Simulation summary

1. In-vacancy defect near the interface of pseudomorphically strained In₀.₅Ga₀.₅As on InP(001), 5.1 Å from the interface 1 plane, in In₀.₅Ga₀.₅As, coordinated to 4 As: hybrid DFT (HSE06) (remark: one site in one model; the defect moves or rebonds away from this site; not converged with the cell's size; this method missed its lab check) transition level above valence band of InP (+1/-2) 0.95 eV, transition level below conduction band of InP (+1/-2) 0.37 eV